Computed values

Compound, Space group, Case, Functional, Formation energy [eV/atom], experiment
Ti3Os2, P4/mmm, -, DFT-r2SCAN, -0.64, -
ThCr2Si2-type PrCo2P2, -, -, DFT-r2SCAN, -0.98, -
YHf4N, C2/c, -, DFT-r2SCAN, -0.61, -
Mg16SiC7, Fm-3m, -, r2SCANh, 0.19, -
SrBe3O4, P-62c, -, DFT-r2SCAN, -2.99, -
SrZrTeO6, P312, -, r2SCAN+rVV10, -2.58, -
Mg2Sn2SbP3, C2, -, r2SCAN+rVV10, -0.33, -
Fe3B4, Immm, -, DFT-r2SCAN, -0.16, -
Sm6MoO12, R-3, -, DFT-r2SCAN, -3.46, -
BaSrAuSi3, Fmmm, -, DFT-r2SCAN, -0.67, -
Sr2PbN2, P4_2/mbc, -, DFT-r2SCAN, -0.55, -
Ba6Mo3SeO18, R3, -, DFT-HSE06, -2.37, -
Sc3SiC, P4/mbm, -, DFT-r2SCAN, -0.78, -
Sr2Mg2Ga15, R-3m, -, DFT-r2SCAN, -0.18, -
Au2InGa2, P6_3/mmc, -, DFT-r2SCAN, -0.26, -
MnFeB, Fmmm, -, revTPSS, -0.38, -
Sc2MoO6, P4_2/mnm, -, DFT-r2SCAN, -3.07, -
Zn16Ti7GeO32, C2/m, -, r2SCANh, -2.30, -
Ti8N, P-3m1, -, DFT-r2SCAN, -0.47, -
Cd3Zn12RuSe16, I-42m, -, r2SCANh, -0.78, -
BaZn2P2, Pnma, -, DFT-r2SCAN, -0.84, -
rhombohedral elemental antimony, -, ISPIN = 1, r2SCAN+rVV10, 0.00, "Sb (amorphous, IV explosive): formation enthalpy 2.54 kcal/mol (298 K)"
MnIn31O32, I4mm, -, HSEsol, -1.42, -
SrSmAlO4, I4mm, -, DFT-r2SCAN, -3.45, -